Task: estimate the SevenNet-0 (machine-learned potential) result for a neutral Cs interstitial in Cs2BiCl5 (space group I4mm) (32-atom cell, from the pure elements).
Answer: defect formation enthalpy ΔH_f -2.41 eV